## Ti4TaC4 (space group I4/m)
vdW-DF3-opt2 results
near-Fermi-level density of states (DOS, window half-width ≈ 0.2 eV): 0.421 states/eV per atom

## tetragonal ordered Hf0.5Ti0.5Te2 (space group I-4m2)
MACE-MPA-0 (machine-learned potential) results
highest Γ-point phonon frequency of the simulation cell: 144.3 1/cm

## cubic Ni7Co (space group Fm-3m), keeping the CoIr7 lattice
LDA results
near-Fermi-level density of states (DOS, window half-width ≈ 0.2 eV): 2.106 states/eV per atom
spin polarisation of the electronic states near the Fermi level: -84.63 %
max. atomic spin moment m_s: 1.887 μB

## rhombohedral Al5Ga2As5Sb2 (space group R3m)
PBEsol results
lowest optical phonon frequency at Γ (imaginary shown as negative): 32.41 1/cm
average κ_L at room temperature: 22.70 W/m·K
lattice thermal conductivity perpendicular to the c axis at room temperature: 27.66 W/m·K
mean phonon thermal conductivity κ_ph at room temperature, excluding phonon-isotope scattering: 22.89 W/m·K

## SrAg2Te2 (space group P-3m1)
PBEsol results
remark: without LO-TO splitting
maximum zone-center phonon frequency (no LO-TO splitting): 132 1/cm

## Mg2NiO3 (space group Immm), -1.5% uniaxial strain along [100], other dimensions held
PBEsol+U results
magnetization M: 0.0 μB per atom

## tetragonal CaRbCsCl4 (space group I4mm), ε_biax = -1.2% in the (001) plane
r2SCAN results
ε_zz (z normal to the (001) plane): 0.589 %

## 8H-SiC, -1.5% [1-100] uniaxial strain
PBEsol results
lowest optical phonon frequency at Γ (imaginary shown as negative): 108.1 1/cm
mean clamped-ion dielectric constant: 7.142
directionally averaged long-wavelength refractive index: 2.672
measured: unstrained SiC (3C, F-43m): electronic permittivity = 6.38 (infrared transmission); unstrained SiC (α, P63mc): refractive index = 2.55

## tetragonal CdPb4S3Se2 (space group I4mm), ε_biax = +1.5% in the (110) plane
HSE06 results
calculated direct gap E_g,dir: 1.188 eV
energy relative to the unstrained structure: 3.870 meV per atom
avg. in-plane stress (+ = tension): 1.457 GPa

## orthorhombic Ba2GeO4 (space group Ama2)
r2SCAN results
static dielectric constant κ: 17

## rhombohedral Au3Pt2 (space group R-3m), ε_biax = +2% in the (0001) plane
r²SCAN+rVV10 results
near-Fermi-level density of states (DOS, window half-width ≈ 0.2 eV): 0.460 states/eV per atom

## monoclinic CaN2Cl2 (space group C2/m), biaxially strained by +2.4% in the (001) plane, cell otherwise fixed
MACE-MPA-0+D3(BJ) (machine-learned potential) results
lowest optical phonon frequency at Γ (imaginary shown as negative): 54.93 1/cm